## SnGeO4, freestanding sheet, uniaxial strain of +1.6% parallel to the shortest primitive vector
PBE+D3(BJ) results
electron affinity χ: 6.19 eV

## CoPtSi4 (P4/mmm, No. 123)
MACE-MPA-0 (machine-learned potential) results
Voigt–Reuss–Hill shear modulus: 31.82 GPa
E_Hill: 89.32 GPa
elastic stiffness constant C11: 207.1 GPa
elastic stiffness constant C12: 104.1 GPa
elastic stiffness constant C13: 142.1 GPa
elastic stiffness constant C33: 204.0 GPa

## ZrWTe8 (P422, No. 89), +2% isotropic strain within the (110) plane
DFT-PBEsol results
lattice constant a: 6.516 Å
unit-cell edge length c: 7.019 Å
volumetric mass density: 7.224 g cm⁻³
average nearest-neighbour interatomic distance: 2.848 Å
shortest bond length from Zr to its first coordination sphere: 2.959 Å
longest Zr–X distance (X = first-shell neighbor): 2.965 Å

## HfTaSe4 (P2/m, No. 10)
PBE+D3(BJ) results
formation energy from the elements: -1.04 eV per atom

## KLuTi2O6 (Amm2)
MACE-MPA-0 (machine-learned potential) results
lowest q = 0 optical phonon frequency ν_opt (minus sign if imaginary): 30.92 cm⁻¹

## TiTa2NbC4 (R3m, No. 160), +1% isotropic strain within the (0001) plane
DFT-PBEsol results
mean atomic volume: 10.9 Å^3/atom

## In3Ti2AlO9 (P-3m1, No. 164)
DFT-PBE results
density of states N(E) averaged over approximately E_F ± 0.4 eV: 0.177 states/eV per atom

## HSe (P4_12_12, No. 92)
HSE06@PBE results
calculated minimum direct energy gap: 3.605 eV